- single In atom on free-standing graphene with a six-atom vacancy (one ring removed) whose 6 edge atoms are substituted by O, relaxed adsorption geometry: r2SCAN+rVV10 (remark: the spin state depends on the k-mesh) Hirshfeld spin moment of In 0.00 μB, net spin moment 0.67 μB
- 1T-ZrS2 monolayer, free-standing, with adjacent upper-face and lower-face S vacancies at minimum separation and one In atom, relaxed adsorption geometry: r2SCAN+rVV10 (remark: the spin state depends on the k-mesh) Hirshfeld spin moment of In 0.14 μB, net spin moment 3 μB
- one In atom on a perfect, vacancy-free 1H-MoS2 ML sheet (freestanding), relaxed adsorption geometry: r2SCAN+rVV10 (remark: the spin state depends on the k-mesh) Hirshfeld spin moment of In 0.00 μB, net spin moment 1 μB
- one In atom on free-standing pristine monolayer InSe, where it lands: r2SCAN+rVV10 (remark: the spin state depends on the k-mesh) Hirshfeld spin moment of In 0.04 μB, net spin moment 1 μB
- one In atom on free-standing monolayer 1T-HfSe2 with one Se vacancy in the upper face, at the transition state for passing through: r2SCAN+rVV10 (remark: the spin state depends on the k-mesh) Hirshfeld spin moment of In 0.01 μB, net spin moment 1 μB